CaP2Ru2 (No. 139), magnesium on the calcium site (Mg_Ca), 1 in every 5 substituted | DFT (r2SCAN) | substitution energy: 1.64 eV
Ni3Sn2Sb2 (Cm), (010) surface, 4.0 Å film | GAM (remark: doubtful: it includes the strain energy of another functional's geometry) | surface energy σ: 0.69 J/m²
CSi5 (No. 115), germanium on the carbon site (Ge_C), 1 in every 8 substituted | hybrid DFT (HSE06) | density of states N(E) averaged over approximately EF ± 0.4 eV: 0.014 states/eV per atom
Pt5Al (C2/m), (100) surface, 11.5 Å film | hybrid DFT (HSE06) | density of states N(E) averaged over approximately EF ± 0.2 eV: 0.540 states/eV per atom
NbPtSn2Te8 (No. 10) | DFT (LDA) | density of states N(E) averaged over approximately EF ± 0.4 eV: 0.598 states/eV per atom
CdPbS4Sn2 (No. 6), sheet, thickness of 2 layers | rVV10 (remark: doubtful: the gap is so narrow that the bands may be inverted) | direction-averaged hole mass mh (harmonic mean): 0.319 m_e
ordered Ga0.2Al0.8N(110) surface (No. 87), 9.1 Å thin film | hybrid DFT (HSE06) | theoretical lowest direct bandgap: 3.402 eV
Hf2AsP (R3m), Zr substituting for Hf (site 2 of 2), 1 in 26 | DFT-PBEsol | substitution energy: -0.34 eV